Calculated properties

The (11-20) face of NiCuAl2 [R3m] (film 5.5 angstroms in thickness) was studied in r2SCAN+rVV10, where its workfunction equals 4.5 eV.
Within r2SCAN meta-GGA, the (010) face of NbNiGe [Pnma] (film 5.6 angstroms in thickness) is found to have a workfunction of 4.7 eV.
Within DFT-LDA, a (100)-oriented film of HfWO4 (film thickness ca. 10 Å, Miller indices {110} in the underlying tetragonal lattice, Se substitution at the outermost O positions) is found to have a workfunction of 5.4 eV.
The (11-20) face of Sc4Au2AgGa [R-3m] (film 9.5 angstroms in thickness) was studied in vdW-DF2, where its workfunction equals 4.1 eV.